[RPBE//r2SCAN+rVV10] α-quartz SiO2(0001) with 9.7 geminal silanols per nm², etch step (*O)SiF3 + CF2(g) → SiF3-CF2-*O (CF2 inserting into the Si-O back bond; once the site has reacted with 1 HF), 1.44 nm² cell (remark: r2SCAN+rVV10 missed its lab check on barriers; a higher saddle may lie on the way): E(TS) − E(adsorbed state) = 2.07 eV, transition-state energy relative to the separated reactants = 2.04 eV, reverse barrier = 1.88 eV
[HSE06-D3(BJ)//r2SCAN+rVV10] Ge(100)-(2×1), with one Cl on each dimer atom, etch step (*Ge)2(*GeCl)GeCl + H2O(g) + H2O(g) → (*Ge)2(*GeCl)Ge(OH) + HCl(g) + H2O(g) (H2O replacing Cl, with a second H2O as the proton's relay), 1.28 nm² cell (remark: r2SCAN+rVV10 missed its lab check on barriers; a higher saddle may lie on the way; a lower path may exist; the saddle may be that of another motion): E_act (adsorbed reactants → TS) = 0.95 eV, transition-state energy relative to the separated reactants = 0.03 eV, reverse barrier from an intermediate = 0.18 eV, effective barrier (largest energy rise from an earlier to a later state along the pathway, including desorption) = 1.56 eV